Simulation summary

* Pca2₁ ZrO$_{2}$ with 6.25% Sc on cation sites, compensated by vacancies on 1.56% of O sites, Zr$_{30}$Sc$_{2}$O$_{63}$ SQS (one configuration), (001) film strained biaxially by -2%, collective polarization reversal with role reversal of polar and spacer layers: r2SCAN+rVV10 (remark: not checked against measurements) barrier height for polarization switching 39.3 meV per formula unit, total energy change on polarization reversal with the dopant configuration frozen 17.6 meV per formula unit, spontaneous polarization P$_{s}$ (half the switched charge along c) 55.1 μC/cm²
* polar o-HfO$_{2}$ co-doped on the cation sublattice with Ca (6.25%) and Mo (6.25%), stress-free boundary conditions, one quasirandom Hf$_{28}$Ca$_{2}$Mo$_{2}$O$_{64}$ simulation cell, whole-cell polarization switching that swaps polar and spacer layers: PBEsol (remark: not checked against measurements; another path to the same state is lower) barrier height for polarization switching 61.4 meV per formula unit
* Pca2₁ Hf$_{0.5}$Zr$_{0.5}$O$_{2}$ with 3.12% Ca on cation sites, compensated by vacancies on 1.56% of O sites, (001) film, in-plane biaxial strain 0%, a single quasi-random Zr$_{16}$Hf$_{15}$CaO$_{63}$ configuration, best (lowest) unconstrained path found for reversing P in 32 f.u.: HSE06 on r2SCAN+rVV10 geometries (remark: not checked against measurements) barrier height for polarization switching 38.5 meV per formula unit
* wz-AlN:Mg,Ti with 12.5% Mg and 12.5% Ti as percentages of all cation sites, stress-free, one Al$_{36}$Mg$_{6}$Ti$_{6}$N$_{48}$ SQS, homogeneous ferroelectric reversal along the path through the layered-hexagonal nonpolar reference: r2SCAN (remark: not checked against measurements) barrier height for polarization switching 118.9 meV per formula unit, total energy change on polarization reversal with the dopant configuration frozen -3.2 meV per formula unit, spontaneous polarization P$_{s}$ (half the switched charge along c) 126.2 μC/cm²